We ran rigid-ion Morse (force field) on TiGe2O6 (C222) (remark: doubtful: the cell and its end members may not have kept one structure) and found that its ΔH_mix relative to TiO2 (P6222) and GeO2 (P6222) is 0.886 meV/atom.